First-principles data

* MoSi2 (space group I4/mmm), Ni migration by the vacancy mechanism, on Si's site, paired with a vacancy of Si: r2SCAN (remark: not checked against measurements; activation energies built on it missed their lab check) activation energy for migration within the (001) plane 0.40 eV, upper bound on the migration barrier for three-dimensional diffusion 2.20 eV, highest transition-state energy among the impurity hops, referenced to the ground-state impurity–vacancy complex 0.18 eV
* Si monovacancy on C49 TiSi$_2$(021) with Si termination, unreconstructed surface: PBEsol (remark: the same calculation in r2SCAN missed its lab check on pure metals' adatoms; another, rearranged cut of this plane is lower; this ideal face wouldn't be stable in equilibrium) activation energy for migration along [100] 1.28 eV, Arrhenius activation energy for diffusion (formation + migration) in direction [100], stoichiometric material at 300 °C 1.68 eV, ΔE$_{mig}$ (∥ [100], relative to lowest metastable state on path) 1.11 eV, barrier height for migration crosswise to [100] 1.43 eV, E$_a$ of diffusion ⊥ [100], formation energy included, stoichiometric crystal at 300 °C 1.84 eV